{"compound": "NbV5O15", "space_group": "Cm", "method": "r²SCAN", "mass density [g/cm3]": 3.55, "formation energy ΔEcp relative to the most competing phases [meV/atom]": 64, "cohesive energy [eV per atom]": 5.94}
{"compound": "HfB2O5", "space_group": "Pbcn", "method": "r²SCAN", "mean atomic volume [Å^3/atom]": 11.5}
{"compound": "TlPb6NiSbSi6O21", "space_group": "R-3", "method": "r²SCAN", "mean atomic volume [Å^3/atom]": 14.9}
{"compound": "LiBe2AlGe4S8Cl8", "space_group": "C2, No. 5", "method": "r²SCAN", "mass density [g/cm3]": 2.43, "formation energy ΔEcp relative to the most competing phases [meV/atom]": 22, "cohesive energy [eV per atom]": 3.66}
{"compound": "FeIr5", "space_group": "Cmmm, No. 65", "method": "r²SCAN", "maximum atomic magnetic moment μ_max [μ_B]": 3.19, "Js [T]": 0.00, "magnitude of the spin polarization at the Fermi level [%]": 0.00, "energy advantage of parallel spin alignment over the best alternative arrangement [meV per magnetic atom]": -102}
{"compound": "Na3AgCu4O8", "space_group": "Pmm2, No. 25", "method": "r2SCAN+U", "mean atomic volume [Å^3/atom]": 12.9}
{"compound": "rhombohedral germanium telluride", "method": "r2SCAN+rVV10, without spin-orbit coupling, averaged at 300 K", "mean hole effective mass mh* [m_0]": 0.17, "measured": "hole mass = 0.3 m_e (2e+20 carriers per cm³, density-of-states)"}
{"compound": "BiRhSe", "space_group": "Pbca, No. 61", "method": "r2SCAN+rVV10", "magnetization M [Bohr magnetons per atom]": 0.00}
{"compound": "(SF3)(BF4) (trifluorosulfonium tetrafluoroborate)", "space_group": "P3m1, No. 156", "method": "the Bethe-Salpeter equation for an X-ray absorption spectrum (on r2SCAN's bands)", "Bethe–Salpeter S 1s photoabsorption cross section at the lowest-energy peak [Mb]": 1.51}
{"compound": "Ti2O3 (titanium(III) oxide)", "space_group": "Ibca, No. 73", "method": "r2SCAN+U", "shear elastic modulus [GPa]": 64, "Young's modulus E [GPa]": 174, "measured": "Ti2O3 (R-3c): shear modulus = 94.5 GPa"}
{"compound": "PdGeS", "space_group": "P213", "method": "r2SCAN+rVV10", "mass density [g/cm3]": 6.85, "formation energy ΔEcp relative to the most competing phases [meV/atom]": 23, "cohesive energy [eV per atom]": 4.35}
{"compound": "CaNiAl4As2", "space_group": "R-3m", "system": "spin-orbit: if heavy", "method": "r²SCAN", "ρph(300 K) along the best-conducting direction (r2SCAN, SOC-corrected where applicable) [micro-ohm cm]": 20.46, "resistivity anisotropy ρ_max/ρ_min (r2SCAN, with any spin-orbit correction)": 58.89, "phonon contribution to the resistivity at 77 K from Ziman's formula with the r2SCAN functional and any spin-orbit coupling (SOC) correction [micro-ohm cm]": 3.38, "r2SCAN phonon-limited temperature coefficient of resistivity α at 300 K with any correction for spin-orbit coupling [% per K]": 0.399, "electron transport relaxation time τtr at 300 K (Drude model, r2SCAN, incl. any SOC correction) [fs]": 21.6, "plasma frequency (r2SCAN, with any SOC correction) [eV]": 2.73}